First-principles data

Zn on Hf's site near the interface of amorphous HfO2 on amorphous In3GaZn2O8, 2.5 Å into the amorphous HfO2 from interface 2, at a site bonded to 7 O | TASK (remark: one site in one model; shallow levels aren't counted; includes a wider rearrangement of the stack) | stable charge with the Fermi level at the VBM of amorphous In3GaZn2O8 0.00 e | stable charge with the Fermi level at the CBM of amorphous In3GaZn2O8 -2 e